r2SCAN+rVV10 run on Rb2CdGeI6 [R-3] finished: heat of formation = -1.0 eV/atom
r2SCAN shifted to the HSE06 gap run on CsCuAlF6 [Imma] finished: refractive index for 589 nm light polarised parallel to the a-axis = 1.48, refractive index nb at 589 nm = 1.44, refractive index nc at 589 nm = 1.44
r2SCAN+rVV10 run on bismuth trifluoride [Imm2] finished: me* along a = 0.85 m₀, electron effective mass along c = 1.1 m₀, electron effective mass along b = 2.9 m₀
DFT (r2SCAN) run on Hf2NiIr [P21/m] finished: hyperbolic bandwidth = 0.00 eV, average interband ε₂ between 800 and 2500 nm = 44